An O atom (neighbours Ga at 1.81 Å (which has 3 O), Ga at 1.94 Å (5 O), In at 2.11 Å (5 O); 4.58 Å from the defect) at an O vacancy holding one H (charge 0; as H on metal; the missing O was bonded to 1 In and 2 Zn; nearest metals Zn at 1.9 Å, In at 2.4 Å, Zn at 2.9 Å, Ga at 3.1 Å and Ga at 3.4 Å) in amorphous InGaZnO4 of low density (5.24 g/cm³) was studied in r2SCAN meta-GGA (remark: not checked against measurements; a learned potential made the glass; the structure isn't a minimum in HSE06; this form is never the stable one in HSE06), where its isotropic ¹⁷O hyperfine coupling equals -28.1 MHz, its principal ¹⁷O hyperfine value (smallest in size) equals -16.6 MHz, its principal ¹⁷O hyperfine value (middle in size) equals -16.9 MHz and its principal ¹⁷O hyperfine value (largest in size) equals -50.7 MHz.

Mg on Sn's site in free-standing monolayer 1T-SnS2 was studied in HSE06 hybrid DFT (remark: a lower bound, as the guest's own compounds aren't counted; not checked against measurements), where its formation energy when neutral (Sn-rich, with Mg from hcp Mg) equals -0.18 eV and its formation energy when neutral (S-rich, with Mg from hcp Mg) equals -1.54 eV.

Within r2SCAN meta-GGA, a Si dangling bond (backed by two Si and one Ge) near the interface of HfO2/SiO2 on Si0.75Ge0.25(001) strained to Si (0.4 Å into the Si0.75Ge0.25 from interface 1, the upper (001) face of Si0.75Ge0.25 against SiO2, total charge 0, reaction: Si• + H2O → Si-OH + H) (remark: one path at one site in one model; the released atom ends up bonded, not free; an end point may not be fully relaxed; the start differs between HSE06 and r2SCAN; not checked against measurements) is found to have an energy of the initial state relative to the neutral dangling bond alone and H2O in the gas of -0.20 eV.

monoclinic (P21/c) ZrO2 with Ge on 3.12% of the cation sites and Ti on 3.12% of the cation sites (stress-free, one quasi-random Zr30GeTiO64 cell) was studied in r2SCAN+rVV10, where its mean static permittivity (at fixed strain) equals 20.5, its lowest principal static permittivity (at fixed strain) equals 16.7, its middle principal static permittivity (at fixed strain) equals 21.0 and its highest principal static permittivity (at fixed strain) equals 23.7.

Within r2SCAN+rVV10, a free-standing rock-salt (Fm-3m) MgO(100) slab with 8 cation layers (2×2 cell, with 2 × (O replaced by 2 F) on each face per 35 Å² cell) (remark: not checked against measurements) is found to have a mean cation Bader charge in cation layer 1 (counted from the surface, mean of both faces) of 1.67 e, a mean cation Bader charge in cation layer 2 (counted from the surface, mean of both faces) of 1.68 e, a mean cation Bader charge in cation layer 3 (counted from the surface, mean of both faces) of 1.67 e and a mean cation Bader charge in cation layer 4 (counted from the surface, mean of both faces) of 1.67 e.

Within scalar-relativistic MP2, a pair of neutral Ar and Ca atoms in vacuum (lowest electronic state found, relative to the separate atoms) (remark: not checked against measurements) is found to have an interaction energy (0.2 Å apart) of 7098.8 eV, an interaction energy (0.25 Å apart) of 4565.4 eV, an interaction energy (0.3 Å apart) of 3074.9 eV, an interaction energy (0.35 Å apart) of 2109.4 eV, an interaction energy (0.4 Å apart) of 1500.2 eV and an interaction energy (0.45 Å apart) of 1104.3 eV.

Within HSE06-D3(BJ)//r2SCAN+rVV10, the reaction O-H* + Hf(NMe2)4 → O-Hf(NMe2)3* + HNMe2 (Hf(NMe2)4 = tetrakis(dimethylamido)hafnium) at a full inhibitor layer of bis(dimethylamino)dimethylsilane (bound by SiMe2(NMe2)2 + H* → SiC4H12N* + C2H7N; 1.4 per nm²), less one molecule per cell, on Cu2O(100) with 5.6 bridging OH per nm² (a model of copper's native oxide) (1.43 nm² cell) (remark: not checked against measurements; the separated products may be too high) is found to have a reaction energy (from the separated reactants to the separated products) of -2.06 eV.

Within optB88-vdW//rev-vdW-DF2, the reaction CHCCH* → CHC* + CH* on Si-terminated hexagonal MoSi2(10-11) (remark: the same calculation in rev-vdW-DF2 missed its lab check) is found to have an activation barrier from the adsorbed reactant of 1.83 eV.

Within RPBE, the symmetric Σ13 (320) [001] tilt boundary in BCC iron (remark: the same calculation in r2SCAN missed its lab check; may depend on the cell's size) is found to have a grain boundary energy of 1.405 J/m².

One He atom in Si36O75H6 model of amorphous SiO2 with a 1:6 OH-to-Si ratio (at one cell's lowest site, centred 2.98 Å from the nearest atom of the undisturbed glass, closest contact He to O 2.98 Å, at rest) was studied in r2SCAN+rVV10 (remark: the glass is a bond-switching model), where its harmonic wavenumber of the guest with the glass held still (highest mode) equals 110 cm-1 and its harmonic wavenumber of the guest with the glass held still (2nd highest mode) equals 60 cm-1.

carbon substituted for silicon at the (131) twin boundary in C54-structured TiSi2 (one solute atom per 0.73 nm², with a the shortest axis and c the longest) was studied in r2SCAN meta-GGA (remark: not checked against measurements; the solute relaxes over 1 Å off that site), where its segregation energy from a substitutional site in bulk TiSi2 (negative if bound) (most stable site) equals -1.52 eV.

Within PBE0-D3(BJ)//ωB97X-D3(BJ), the gas-phase abstraction Ni(tmeda)Cl2 + CH3 → Ni(tmeda)Cl + CH3Cl (tmeda: tetramethylethylenediamine) (remark: the same calculation in ωB97M-V missed its lab check on transition metals' reaction enthalpies) is found to have a reaction enthalpy at 298 K of 1.9 kJ/mol.

Within LAK on r2SCAN geometries, an O atom (bonded to 3 Ga at 1.84 to 1.88 Å) in amorphous In-Ga-Zn oxide (In:Ga:Zn = 1:3:2) (defect-free, quenched sample 7) (remark: such values missed their lab check; a learned potential made the glass) is found to have a quadrupole coupling C_Q of ¹⁷O of 5.74 MHz.

the aqueous [HfF3(H2O)5]⁺ ion (dodecahedral, singlet) was studied in ωB97M-V/SMD//B3LYP-D4 with no outer waters (remark: a structure keeps a stray imaginary mode), where its lowest Wiberg bond order from Hf to F equals 0.63, its highest Wiberg bond order from Hf to F equals 0.68, its lowest Wiberg bond order from Hf to water equals 0.30 and its highest Wiberg bond order from Hf to water equals 0.34.

Within ωB97M-V//r2SCAN+rVV10, adsorbed SiH3(NiPr2) on a fluorinated α-Al2O3 (0001) surface carrying 15.3 bridging F atoms per nm² (coverage 0.73 per nm², intact) (remark: not checked against measurements) is found to have an adsorption energy (negative if bound) of -0.50 eV.

Within r2SCAN+rVV10, the reaction ScI* + F* + SiI4(g) → ScI2* + SiFI3(g) at a top Sc atom (originally bonded to 6 F) on hexacoordinate site on the (100) face of ScF3 (1.62 nm² cell) (remark: not checked against measurements) is found to have a reaction energy of the ligand's uptake of -0.47 eV.

The reaction Ge2H6 → Ge2H5* + H* (with the H going to the surface's N, opening one of the surface's Si-N bonds) on amorphous Si3N4 surface with 4.3 NH2 nm⁻² and 4.3 NH nm⁻² (1.16 nm² cell) was studied in r2SCAN+rVV10 (remark: this method missed its lab check on barriers; its edge-sharing tetrahedra may be unusually reactive; one patch of a glass that a learned potential made; the slab has a lower form), where its activation barrier (from the adsorbed state) equals 0.85 eV and its transition-state energy (relative to the separated reactants) equals 0.35 eV.

Within DFT (PBEsol), the band of the O-H stretch of hydrogen-bonded OH bonded to Si (the lower in wavenumber of 2 such; one mode per cell) at the reacting site before the step O-SiHCl2* + H2O → O-SiHCl(OH)* + HCl (earlier: SiHCl3 binds at O-H and loses Cl as HCl) on amorphous SiO2 surface model (OH coverage = 4.1 nm⁻²) (1.5 nm² cell) (remark: such values missed their lab check in r2SCAN+rVV10; one small patch, and a learned potential made the glass) is found to have a harmonic wavenumber of 3137 cm-1.

Si-terminated NbSi2(10-12) with one Nb atom 4.1 Å below the surface replaced by In was studied in rev-vdW-DF2, where its height of In above the clean surface's top atoms equals -4.05 Å, its displacement of In from the lattice site equals 0.09 Å, its distance from In to the nearest Si equals 2.75 Å, its distance from In to the nearest Nb equals 3.07 Å, its Bader charge of In equals 0.33 e and its largest displacement of a host atom equals 0.29 Å.

Within r2SCAN on HSE06 geometries, a nearest-neighbor P_{Si}–V_{C} pair in 4H-SiC (4H polytype, charge 0, spin 1/2, on the quasi-cubic site of C and the quasi-cubic site of Si, about Cs symmetry, nucleus: Si with 3 C at 1.89 to 1.98 Å, 3.01 Å from the atom with the most spin, mean of 2 alike) is found to have a net spin on the atom (in its Voronoi cell) of 0.091 electrons.

An O atom (neighbours In at 2.09 Å (which has 6 O), In at 2.14 Å (5 O), In at 2.17 Å (6 O), In at 2.20 Å (5 O); 3.01 Å from the defect) at an O vacancy (charge 0; the missing O was bonded to 4 In; nearest metals In at 1.6 Å, In at 1.8 Å, In at 2.2 Å, In at 2.5 Å and In at 3.6 Å) in amorphous In2O3 (1 eV broadening, energy scale calibrated to ZnO's measured peak) was studied in r2SCAN with half a core hole (remark: not checked against measurements; a learned potential made the glass), where its peak cross-section of the O K-edge absorption (1st of 2 peaks) equals 0.83 Mb and its peak cross-section of the O K-edge absorption (2nd of 2 peaks) equals 1.09 Mb.

calcium- and silicon-codoped wurtzite AlN, with 12.5% and 12.5% of cation sites occupied, respectively (stress-free, one quasi-random Al36Ca6Si6N48 cell) was studied in DFT-LDA, where its longitudinal sound speed along c at open circuit equals 10.06 km/s.

Within DFT-LDA, rutile-type TiO2 with 1 Sc and 1 P substituted on the Ti sublattice per 8-formula-unit cell (lowest arrangement found, stress-free, space group Cm, the ideal rutile cell's axes a ≤ b) (remark: the same calculation in r2SCAN+rVV10 missed its lab check; the cell is polar, so this may be a frozen ferroelectric's response; undoped rutile TiO2 comes out much too soft) is found to have a soft-mode frequency along a of 45 cm-1, a soft-mode frequency along b of 45 cm-1, a soft-mode frequency along c of 140 cm-1, a soft-mode share of the ionic permittivity along a of 0.14, a soft-mode share of the ionic permittivity along b of 0.14 and a soft-mode share of the ionic permittivity along c of 0.31.

An O atom (bonded to 1 Ga and 2 Zn; 3.85 Å from the defect) at interstitial H (charge -1; as a hydroxyl; nearest metals Zn at 2.5 Å, Zn at 2.5 Å, Zn at 2.6 Å, Zn at 2.8 Å and Zn at 3.0 Å) in non-crystalline In–Ga–Zn oxide with [In]:[Ga]:[Zn] = 1:3:6 was studied in HSE06 on r2SCAN geometries (remark: such values missed their lab check; a learned potential made the glass; it may ionize in a larger cell; metals trap two of the electrons, and in HSE06 such forms are almost never as stable as charge +1; the sign means little, as η is near 1), where its quadrupole coupling C_Q of ¹⁷O equals 3.41 MHz.

Within B2GP-PLYP-D3(BJ)//ωB97X-D3(BJ), the electron-induced dipolar dissociation of gaseous AlCl2(AsH3) into Cl⁻ and AlCl(AsH3)⁺ (remark: not checked against measurements) is found to have a thermochemical threshold energy at 0 K of 7.40 eV.

the gas-phase reaction RhBr3 + NH3 → RhBr2(NH2) + HBr was studied in r2SCAN-D4//PBE0-D3(BJ) (remark: not checked against measurements; a ground state's spin is unsure), where its reaction enthalpy at 298 K equals 32.5 kJ/mol.

Within harmonic transition-state theory on rev-vdW-DF2, the reaction Ru(cymene)* + O* → Ru* + cyclo[C(CH(CH3)2)CH(O)CHC(CH3)CHCH]* on Ru(0001) (cymene: p-cymene) (remark: this method missed its lab check on barriers; the saddle is only one stage's, and another may be higher; DFT didn't follow the whole path) is found to have a log10 of the forward rate constant in s⁻¹ (200 °C, per site at unit coverages) of -9.8, a log10 of the forward rate constant in s⁻¹ (300 °C, per site at unit coverages) of -6.0, a log10 of the forward rate constant in s⁻¹ (400 °C, per site at unit coverages) of -3.4 and a log10 of the backward rate constant in s⁻¹ (300 °C, per site at unit coverages) of 4.9.

Within RPBE//rev-vdW-DF2, the reaction Ir(hfac)(CO)2* + O* → Ir(CF3C(O)CC(CF3)O)(CO)2* + OH* on Ir(211) (hfac: hexafluoroacetylacetonate) is found to have an activation barrier from the separately adsorbed reactants of 2.06 eV.

Interstitial Ta in monoclinic HfO2 [P21/c] (charge 0, spin 1/2, about C1 symmetry, nucleus: O with 4 Hf at 2.13 to 2.31 Å and 1 Ta at 2.19 Å, 2.19 Å from the atom with the most spin) was studied in HSE06 hybrid DFT, where its net p spin on the atom (in its PAW sphere) equals 0.002 electrons.

the BN/Mo(110) adsorption system was studied in rev-vdW-DF2, where its net Bader charge on the adsorbate equals -1.26 e, its work function change on adsorption (one adsorbate per 1.12 nm²) equals 0.08 eV and its highest harmonic wavenumber of the adsorbate equals 1228 cm-1.

Within ωB97M-V//ωB97X-D3(BJ), gaseous MnCl(CO) (name: carbonylchloromanganese) (remark: not checked against measurements; spin-contaminated) is found to have a vertical electron affinity of 1.20 eV.

Within RPBE//r2SCAN+rVV10, the reaction Sb (adatom) + Ge (top layer) → Sb (top layer) + Ge (adatom) (an adatom's exchange into the top layer) on clean Si(001)-(2×1) with a top layer of Ge (2.36 nm² cell) (remark: not checked against measurements) is found to have a reaction energy of -0.11 eV.